bilayer of GaSe-type Ga2SSe (Se-Ga-Ga-S from the bottom) on H-MoTe2 in AbA CbbC stacking, atomic planes listed from the bottom, A/B/C for anions, layers strained to share one in-plane unit cell by optB86b-vdW (remark: not checked against measurements; sensitive to the choice of valence shells) -> energy relative to AbA BaaB stacking 15.85 meV per unit cell, interlayer spacing between the facing atomic planes 3.412 Å
antiparallel bilayer of GaS on H-MoTe2 in AbA AccA stacking, atomic planes listed from the bottom, A/B/C for anions, layers strained to share one in-plane unit cell by r2SCAN+rVV10 (remark: not checked against measurements) -> energy relative to AbA BaaB stacking 70.05 meV per unit cell, interlayer spacing between the facing atomic planes 4.028 Å, electrostatic potential step (vacuum above minus below) 22.8 mV